Calculated properties

r2SCAN run on Na4PtOS2 [Pbam, No. 55] finished: formation energy per atom = -1.17 eV per atom
r2SCAN+U run on Ba8MgMn3O12 [Pm, No. 6] finished: formation energy per atom = -2.63 eV per atom
r2SCAN run on Sc4SiS2 [Cmcm, No. 63] finished: formation energy per atom = -1.49 eV per atom
r2SCAN run on ScAs [P6_3/mmc, No. 194] finished: formation energy per atom = -1.57 eV per atom [experiment: ScAs (NaCl structure, Fm-3m): formation enthalpy -65.2 kcal/mol]
r2SCAN run on La16TbIr15O48 [P-1, No. 2] finished: formation energy per atom = -2.32 eV per atom
r2SCAN run on Y7CdGa16 [P6/mmm, No. 191] finished: formation energy per atom = -0.63 eV per atom
r2SCANh run on Na2Mo3Se4 [P-1, No. 2] finished: formation energy per atom = -0.89 eV per atom
r2SCAN+U run on Mn3(AsO4)2 [P4332] finished: formation energy per atom = -1.80 eV per atom [experiment: Mn3(AsO4)2 (phase not stated): formation enthalpy -2366.3 kJ/mol (single crystal, 298.15 K)]
r2SCAN run on spinel MgIn2O4 finished: formation energy per atom = -2.13 eV per atom
r2SCAN run on AlMoS3 [R-3, No. 148] finished: formation energy per atom = -0.73 eV per atom
r2SCAN+rVV10 run on KCuHfS3 [Cmcm, No. 63] finished: formation energy per atom = -1.49 eV per atom
r2SCAN run on ScTa2S4 [P21/m] finished: formation energy per atom = -1.47 eV per atom
r2SCAN run on TiTa2N4 [R-3m] finished: formation energy per atom = -1.22 eV per atom
r2SCAN run on Y4PdGa12 [Im-3m, No. 229] finished: formation energy per atom = -0.64 eV per atom
r2SCAN run on bcc Fe finished: formation energy per atom = 0.00 eV per atom
r2SCAN run on Pt4P [R-3m, No. 166] finished: formation energy per atom = -0.17 eV per atom
r2SCAN run on Ti4Tl2C3 [P-3m1, No. 164] finished: formation energy per atom = -0.67 eV per atom
r2SCANh run on Mg5HfNb5BO21 [Cc, No. 9] finished: formation energy per atom = -2.95 eV per atom
r2SCAN run on n = 2 Ruddlesden–Popper Sr3Ti2O7 finished: formation energy per atom = -3.41 eV per atom
r2SCAN run on Sc6Hf2N7 [P3m1, No. 156] finished: formation energy per atom = -2.01 eV per atom
r2SCAN+rVV10 run on Si2Se3S [I2_12_12_1, No. 24] finished: formation energy per atom = -0.54 eV per atom
r2SCANh run on Sr4La2Bi2Mg3NiTa2Sb2O24 [P-1, No. 2] finished: formation energy per atom = -2.72 eV per atom
r2SCAN run on RbInW2O8 [C2/c, No. 15] finished: formation energy per atom = -2.25 eV per atom
HSE06+D3 run on BIBO (BiB3O6) finished: formation energy per atom = -2.23 eV per atom
r2SCAN run on Al3BN4 [Cm, No. 8] finished: formation energy per atom = -1.31 eV per atom
r2SCAN+rVV10 run on Ta7S12 [P-31m, No. 162] finished: formation energy per atom = -1.25 eV per atom
r2SCAN run on KGd2H2Se2 [P6_3/mmc, No. 194] finished: formation energy per atom = -1.42 eV per atom
r2SCAN+rVV10 run on Hf4Te9 [R-3m] finished: formation energy per atom = -0.84 eV per atom
r2SCAN run on Zn7B36N36 [Cm] finished: formation energy per atom = -1.17 eV per atom
r2SCAN run on TaAsO4 [Pmna, No. 53] finished: formation energy per atom = -2.31 eV per atom
r2SCANh run on CdSe3I2 [P-1, No. 2] finished: formation energy per atom = -0.33 eV per atom
HSE06 run on GdVO4 [I41/amd] finished: formation energy per atom = -3.11 eV per atom